Calculated properties

## B6 Hf1 Ti2 in P6/mmm
DFT-r2SCAN results
ρλ along the worst axis: 26.1 ×10⁻¹⁶ Ω m²

## Mg1 Sr2 Zn7 in P-4m2
DFT-r2SCAN results
3d-projected electron count per Zn site in the occupied bands: 10
Zn 3d-band center vs. EF (occupied states): -7.37 eV

## V3ZnN in Cmcm
DFT-r2SCAN results
PDOS(EF) of vanadium 3d orbitals per eV per atom of V: 0.62
PDOS(EF) of zinc 3d orbitals per eV per atom of Zn: 0.013
PDOS(EF) of nitrogen 2p orbitals per eV per atom of N: 0.028

## V4O3F9 in P1
r²SCAN+U results
largest local spin moment inside an integration sphere: 1.37 μB

## CsNaSiS3 in P-1
r²SCAN+rVV10 results
electron DOS effective mass: 3.2 m_e
effective density of states for electrons at room temperature: 1.4e+20 per cm³
splitting between the lowest and second-lowest conduction bands: 0.44 eV
hole effective mass: 3.5 m_e
valence band DOS mass: 6.5 m_e
valence-band effective DOS at room temperature: 4.2e+20 per cm³

## Er3 Na4 Se8 Tm1 in R-3m
r²SCAN+rVV10 results
effective mass of electrons in the (001) plane: 0.45 m_e
electron m* (∥ c): 0.69 m_e

## ZrWAl in R-3m
DFT-r2SCAN results
4d-projected electron count per Zr site in the occupied bands: 3.0
Zr 4d-band center vs. EF (occupied states): -1.76 eV
5d-projected electron count per W site in the occupied bands: 5.0
W 5d-band center vs. EF (occupied states): -2.26 eV
3p-projected electron count per Al site in the occupied bands: 2.4
Al 3p-band center vs. EF (occupied states): -3.17 eV

## Ca2Rh3CuSn4 in P-4m2
DFT-r2SCAN results
absorption cross section per unit volume of a small sphere in water from 400 to 700 nm: 31 μm²/μm³
absorption cross section per unit volume of a small sphere in water from 700 to 1350 nm: 5.0 μm²/μm³

## Al1 Ni1 Ru1 Sc1 in Pmmm
DFT-r2SCAN results
atomic volume: 14.2 Å³ per atom

## Hf1 Mg2 Zr1 in P4mm
DFT-r2SCAN results
computed bandgap energy: 0.00 eV

## Al1 Au2 Mg1 Zn1 in P3m1
DFT-r2SCAN results
interband contribution to ε2 at 3 eV: 18
interband contribution to ε2 at 5 eV: 3.9

## magnesium selenate (MgSeO4) in Cmcm
DFT-r2SCAN results
a-axis electron effective mass: 0.40 m_e
electron effective mass along b: 0.60 m_e
electron m* (∥ c): 0.65 m_e